DFT results

Task: estimate the r2SCAN+rVV10 result for the (211) face of barium calcium silicide (BaCaSi) [F-43m, #216] (remark: may be polar).
Answer: surface formation energy 0.75 J m⁻²

Task: estimate the r2SCAN+rVV10 result for the (0001) face of lithium thorium arsenide (Li2ThAs2) [P-3m1, #164].
Answer: surface formation energy 0.46 J m⁻²